rev-vdW-DF2 predicts that the reaction Ni(Me-amd)* + H* → Ni* + HMe-amd* on Ni(111) (HMe-amd: N,N'-dimethylacetamidine, Me-amd: N,N'-dimethylacetamidinate) (remark: this method puts whole depositions too far uphill) has an energy change of the surface reaction, each species adsorbed on its own of 0.47 eV.
optB88-vdW//r2SCAN+rVV10 predicts that the reaction Ru(EtCp)2 → C14H17Ru* + H* (by C-H scission; Ru(EtCp)2 = bis(ethylcyclopentadienyl)ruthenium) at a full inhibitor layer of hexamethyldisilazane (bound by SiMe3(NHSiMe3) → Si2C6H18N* + ½ H2; 1.9 per nm²), less one molecule per cell, on clean Ru(0001) (surface cell area 1.57 nm²) (remark: not checked against measurements; other bonds change too) has an adsorbed-product state energy with respect to the isolated reactants of -1.48 eV.
optB88-vdW//rev-vdW-DF2 gives the reaction Mo((CH3)3CN)2* → Mo(CH3C(CH2)(CH3)N)((CH3)3CN)* + H* on Mo/N-terminated β-Mo2N(001) (remark: this method puts whole depositions too far uphill; the program warned about an electronic state) an energy change of the surface reaction, each species adsorbed on its own of 0.06 eV.
RPBE//rev-vdW-DF2 predicts that the reaction CH2C(CH)N* → CH2C(C)N* + H* on Si-terminated hexagonal MoSi2(10-11) (remark: not checked against measurements) has an energy change of the surface reaction, each species adsorbed on its own of 0.37 eV.
rev-vdW-DF2 gives the elementary step H2* → 2H* on the Rh(211) surface (remark: not checked against measurements) an energy change of the surface reaction, each species adsorbed on its own of -0.54 eV.
rev-vdW-DF2 gives the reaction Al(CH3)3Cl* → Al(CH3)3* + Cl* on W(110) (remark: this method puts whole depositions too far uphill; a bond is so stretched that an adsorbate may be little more than its pieces) an energy change of the surface reaction, each species adsorbed on its own of 0.07 eV.
optB88-vdW//rev-vdW-DF2 predicts that the reaction chain-C6* → 2 CCC* on Al/Rh-terminated RhAl(110) (chain-C6: a chain of bare carbon atoms) (remark: not checked against measurements) has an energy change of the surface reaction, each species adsorbed on its own of 1.63 eV.
rev-vdW-DF2 predicts that the decomposition RhF* → Rh* + F* on the Si-terminated RhSi(011) slab (MnP prototype, axes b < a < c) (remark: this method puts whole depositions too far uphill; a bond is so stretched that an adsorbate may be little more than its pieces) has an energy change of the surface reaction, each species adsorbed on its own of -0.84 eV.
rev-vdW-DF2 gives the reaction Ni(dmap)* + H* → Ni* + Hdmap* on Al/Ni-terminated NiAl(110) (Hdmap: 1-dimethylamino-2-propanol, dmap: 1-dimethylamino-2-propoxide) (remark: this method puts whole depositions too far uphill) an energy change of the surface reaction, each species adsorbed on its own of 1.24 eV.
r2SCAN+rVV10//rev-vdW-DF2 predicts that the reaction CH2C(CH2)O* → CH2C(CH)O* + H* on Ir(111) (remark: not checked against measurements) has an energy change of the surface reaction, each species adsorbed on its own of 0.67 eV.
RPBE//rev-vdW-DF2 gives CH3NH2* → CH2NH2* + H* on Co(0001) (remark: not checked against measurements) an energy change of the surface reaction, each species adsorbed on its own of 0.44 eV.
RPBE//rev-vdW-DF2 gives Ta(CH3O)5* + H* → Ta(CH3O)4* + CH3OH* on Al-terminated Al3Ta(110) (remark: this method puts whole depositions too far uphill) an energy change of the surface reaction, each species adsorbed on its own of 0.60 eV.
optB88-vdW//r2SCAN+rVV10 predicts that the reaction OH* + H2 → H* + H2O on amorphous MoO3, OH coverage 4.1 nm⁻² (native MoOx model) (surface cell area 1.46 nm²) (remark: not checked against measurements; one patch of a glass that a learned potential made; other bonds change too) has a net reaction energy with reactants and products at infinite separation of 1.97 eV and a desorption energy E_des of the gas-phase product of 0.88 eV.
optB88-vdW//rev-vdW-DF2 gives *H2O + *I → *HI + *OH on Mo(110) (remark: not checked against measurements) an energy change of the surface reaction, each species adsorbed on its own of 0.98 eV.
optB88-vdW//rev-vdW-DF2 gives the decomposition of Al(CH3)3* to Al(CH3)2* + CH3* on the (111) face of Al3Sc terminated by both aluminum and scandium and carrying 16.4 Al adatoms per square nanometer (supercell area of 1.16 nm²) (remark: this method puts whole depositions too far uphill; the surface itself rearranges; an adsorbed state may be short-lived; the layer rearranges into a lower form than its reference) an energy change of the surface reaction, each species adsorbed on its own of -0.29 eV.
rev-vdW-DF2//r2SCAN+rVV10 predicts that the reaction O-H* + Mo(NMe2)4 → O-Mo(NMe2)3* + HNMe2 (Mo(NMe2)4 = tetrakis(dimethylamido)molybdenum) at a full inhibitor layer of acetylacetone (enol) (bound by Hacac + OH* → C5H7O2* + H2O; 3.6 per nm²) on non-crystalline Al2O3 with 7.2 surface OH groups per square nanometer (surface cell area 1.11 nm²) (remark: not checked against measurements; a surface atom is drawn up, over an unknown barrier; one patch of a glass that a learned potential made; the slab has a lower form) has an adsorbed-product state energy with respect to the isolated reactants of 1.64 eV and a net reaction energy with reactants and products at infinite separation of 0.37 eV.
RPBE//rev-vdW-DF2 predicts that the reaction of Al(CH3CH(CH2)CH3)2* with TiCl4* to form Al(CH3CH(CH2)CH3)2Cl* and TiCl3* on Al-terminated Al3Ti(110) (remark: this method puts whole depositions too far uphill) has an energy change of the surface reaction, each species adsorbed on its own of 0.42 eV.
rev-vdW-DF2//r2SCAN+rVV10 predicts that the reaction O-H* + Ta(NMe2)5 → O-Ta(NMe2)4* + HNMe2 (first ligand exchange) on non-crystalline HfO2 with 6.7 surface OH per nm² (1.19 nm² supercell) (remark: not checked against measurements; one patch of a glass that a learned potential made) has a net reaction energy including product desorption, from separated reactants to separated products of -1.24 eV, a reaction energy ΔE, separated reactants → separated products, at the most favorable site found of -1.79 eV, a ΔE_rxn from the separated reactants to the adsorbed products, prior to desorption of -1.35 eV and a desorption energy E_des (gaseous product) of 0.11 eV.
r2SCAN+rVV10 predicts that the reaction O-H* + HfCp2Me2 → O-Hf(C5H5)2Me* + CH4 (HfCp2Me2 = bis(cyclopentadienyl)dimethylhafnium) on TiN(111) with θ(O) = 1 at the next N sites and θ(H) = 1/3 on top of the O (surface cell area 0.93 nm²) (remark: not checked against measurements) has a net reaction energy with reactants and products at infinite separation of -1.84 eV.
rev-vdW-DF2 predicts that Al(CH3)3Cl* → Al(CH3)3* + Cl* on Cu(111) (remark: this method puts whole depositions too far uphill) has an energy change of the surface reaction, each species adsorbed on its own of -0.17 eV.
r2SCAN+rVV10 predicts that the reaction Mo(PhEt)2 → Mo(PhEt)* + PhEt (with further changes of bonds; Mo(PhEt)2 = bis(ethylbenzene)molybdenum) on H-capped silicon (100)-(2×1) surface, one H on each atom of the dimers (surface cell area 1.18 nm²) (remark: not checked against measurements; a structure isn't fully relaxed; other bonds change too) has a net reaction energy with reactants and products at infinite separation of -0.41 eV.
r2SCAN+rVV10 gives the reaction [C2F3O2]* + Ru(EtCp)2 → EtCp* + [C2F3O2]Ru(EtCp) (Ru(EtCp)2 = bis(ethylcyclopentadienyl)ruthenium) at a full inhibitor layer of CF3COOH (bound by CF3COOH + OH* → C2O2F3* + H2O; 3.4 per nm²), less one molecule per cell, on non-crystalline SiO2 with 4.1 surface OH groups per square nanometer (surface cell area 1.45 nm²) (remark: not checked against measurements; one patch of a glass that a learned potential made; the by-product is still bonded; the slab has a lower form) an energy change on going from the separated reactants to an intermediate that retains the by-product of 1.39 eV.
r2SCAN+rVV10//rev-vdW-DF2 gives *SiCl2CH3 → *SiClCH3 + *Cl on C54-TiSi2(111) (Si-terminated) (remark: not checked against measurements) an energy change of the surface reaction, each species adsorbed on its own of 0.00 eV.
RPBE//rev-vdW-DF2 predicts that the elementary step MoF6* + SiH3* → MoF5* + SiH3F* on Si-terminated Mo3Si(110) (remark: this method puts whole depositions too far uphill) has an energy change of the surface reaction, each species adsorbed on its own of -1.05 eV.
RPBE//rev-vdW-DF2 gives the reaction Al(C2H5)Cl2* → Al(C2H5)Cl* + Cl* on Al/Ir-terminated IrAl(110) (remark: this method puts whole depositions too far uphill) an energy change of the surface reaction, each species adsorbed on its own of 0.07 eV.
RPBE//rev-vdW-DF2 gives the H-elimination step cyclo[C(CCH)CHCHCHCH]* → cyclo[C(CCH)CCHCHCH]* + H* on a CoAl(110) slab with Al/Co termination (remark: not checked against measurements) an energy change of the surface reaction, each species adsorbed on its own of -0.07 eV.
r2SCAN+rVV10 gives the reaction O-H* + Mo(NtBu)2(NMe2)2 → O-Mo(NtBu)2(NMe2)* + HNMe2 (Mo(NtBu)2(NMe2)2 = bis(tert-butylimido)bis(dimethylamido)molybdenum) on hydroxylated monoclinic ZrO2(-111) facet bearing 4.5 bridging OH groups per square nanometer (surface cell area 1.33 nm²) (remark: not checked against measurements) an adsorbed-product state energy with respect to the isolated reactants of -1.60 eV, a net reaction energy with reactants and products at infinite separation of -1.45 eV and a desorption energy E_des of the gas-phase product of 0.14 eV.
rev-vdW-DF2//r2SCAN+rVV10 gives the etch step COF2(g) → COF (on 1 O and 1 Zn) + F (on 2 Zn) (COF2 breaking its C-F bond) on bare wz-ZnO(10-10) slab (cell area 1.34 nm²) (remark: not checked against measurements) a product energy minus the sum of the isolated reactant energies of -2.09 eV.
RPBE//rev-vdW-DF2 gives the reaction Al(iPr-amd)Cl* → AlCl* + iPr-amd* on Al-terminated θ-CuAl2(001) (iPr-amd: N,N'-diisopropylacetamidinate) (remark: this method puts whole depositions too far uphill) an energy change of the surface reaction, each species adsorbed on its own of -0.14 eV.
RPBE//rev-vdW-DF2 gives the reaction Al(CH3)I* → AlI* + CH3* on Al-terminated γ-TiAl(110) (remark: this method puts whole depositions too far uphill) an energy change of the surface reaction, each species adsorbed on its own of 0.26 eV.
r2SCAN+rVV10 gives the reaction Al-O + H2O → Al-OH + H-O of one molecule with one Al-O bond in amorphous MgAl2O4 (at one 1.78 Å bond picked as typical, with the attacked Al bonded to 4 O, and the leaving O to 3 Al at angles of 112° and 117° to the bond) (remark: this method missed its lab check on reaction energies; a learned potential made the glass; other bonds change too; the search is unsure in glasses with a metal; the attacked bond doesn't fully break) an E(product) − E(empty glass) − E(free molecule) of 0.77 eV.
HSE06-D3(BJ)//r2SCAN+rVV10 predicts that the reaction [C4H9S]* + MoO2Cl2 → Cl* + [C4H9S]MoO2Cl at a full inhibitor layer of butanethiol (bound by BuSH + OH* → C4H9S* + H2O; 4.1 per nm²), less one molecule per cell, on a-WO3 surface (4.1 OH nm⁻²) representing the native oxide of tungsten (surface cell area 1.46 nm²) (remark: not checked against measurements; in the adsorbed product the ligand only bridges to the surface; one patch of a glass that a learned potential made; other bonds change too) has an adsorbed-product state energy with respect to the isolated reactants of -0.60 eV.